formula	space group	system	theory	remark	result	measured
Cu1 Sc1 Te2	P3m1	-	hybrid DFT (HSE06)	-	calculated min. direct gap 1.47 eV; calculated band gap with SOC 0.57 eV	-
C1 Sc1 Ti1	F-43m	-	DFT (r2SCAN)	-	volumetric mass density 3.79 g/cm³; decomposition energy ΔEd (compound minus competing phases) 85 meV per atom; cohesive energy Ec 6.06 eV per atom; DOS at the Fermi level 0.71 per eV per atom	-
BeSnAsP	Cc	-	G₀W₀@r2SCAN (with r2SCAN's spin-orbit coupling added)	-	calculated direct bandgap Eg,dir (G0W0 with SOC) 1.66 eV; calculated difference between the direct and fundamental band gaps (G0W0+SOC) 0.12 eV	-
Cu2 K1 P1 Se4	P3121	-	r2SCAN+rVV10	-	volumetric mass density 4.65 g/cm³; decomposition energy ΔEd (compound minus competing phases) 29 meV per atom; cohesive energy Ec 3.40 eV per atom	-
Ru1 Si1 Y2	Amm2	-	DFT (r2SCAN)	-	ΔHf -0.66 eV per atom	-
N5 Nb4	I4/m	-	DFT-PBEsol	-	shear modulus of elasticity 175 GPa; Young's modulus 439 GPa	-
Al2O3	P-31m	-	hybrid DFT (HSE06)	-	calculated min. direct gap 4.54 eV	Al2O3 (α, R-3c): band gap 8.7 eV (single crystal)
Cu2Th3S7	P1	-	hybrid DFT (HSE06)	-	calculated min. direct gap 2.60 eV; calculated band gap with SOC 2.55 eV	-
Cs4In3AlSi2P8	C2	-	r2SCAN+rVV10	-	net magnetization 0.00 μB/atom	-
Hf1 O4 Th1	P2/c	-	hybrid DFT (HSE06)	-	calculated band gap Eg 6.35 eV	-
Al12 Ti1	Im-3	-	DFT (r2SCAN)	-	V/N 16.9 Å³/atom	-
Cu16 N1 O7	I-43m	-	DFT (r2SCAN)	-	net magnetization 0.00 μB/atom	-
H2 O4 Si1 Sr1	Fdd2	-	derived from a search for surface states (r2SCAN)	a learned potential puts a cut that couldn't be used 0.06 J/m² lower	surface band gap as a percentage of the bulk gap at the semi-local level 89 %	-
Cs1 F2 Na1	Pnma	-	DD-RSH-CAM with spin-orbit coupling	-	calculated energy by which the lowest direct gap exceeds the band gap with the DD-RSH-CAM functional 0.04 eV	-
In32 Nb1 Sn16 Te15	P-4	-	r2SCAN+rVV10	-	volumetric mass density 5.48 g/cm³; decomposition energy ΔEd (compound minus competing phases) 102 meV per atom; cohesive energy Ec 3.00 eV per atom; DOS at the Fermi level 0.00 per eV per atom	-
Bi1 In1 Sn6 Te8	Fm-3m	H in an interstitial position	DFT (r2SCAN)	-	E_bind (single H interstitial) -1.15 eV; relaxation volume of one H interstitial 29.0 Å3; M_tot(host cell + one H atom) − M_tot(host cell) 0.00 μB	-